monoclinic Ge3HfO8 (space group P2) by PET-MAD-S 1.6+D3(BJ) (machine-learned potential) → average volume per atom 9.8 Å³/atom
hexagonal LaPd (space group P63/mmc) by BEEF-vdW → formation energy from the elements -0.74 eV atom⁻¹ [expt.: LaPd (Cmcm): formation enthalpy = -150 kJ/mol (298 K, high temperature calorimetry)]